Formula	Symmetry	Method	Result
Ca6As2PCl3	No. 12	r2SCAN+rVV10	electron mass (at 4° from a) 0.47 m_e; electron mass (along b) 0.48 m_e; electron mass (at 4° from the normal to the ab plane) 0.49 m_e
EuRuTeO6	No. 163	r2SCAN	field gradient Vzz (Ru) -12.7 ×10²¹ V/m²; field gradient's asymmetry (Ru) 0.59; quadrupole coupling size (Ru) 142 MHz; highest NQR line (Ru) 40.1 MHz; field gradient Vzz (Te) 5.86 ×10²¹ V/m²; field gradient's asymmetry (Te) 0.34
AgCuF3	No. 194	r2SCAN+U	mean Bader charge (Ag) 0.82 e; mean Bader charge (Cu) 1.40 e; mean Bader charge (F) -0.74 e
MnAuTe4	No. 10	r2SCAN+rVV10	states at the Fermi level per eV per atom of its element (Mn 3d) 0.24; states at the Fermi level per eV per atom of its element (Au 5d) 0.051; states at the Fermi level per eV per atom of its element (Te 5s) 0.008; states at the Fermi level per eV per atom of its element (Te 5p) 0.35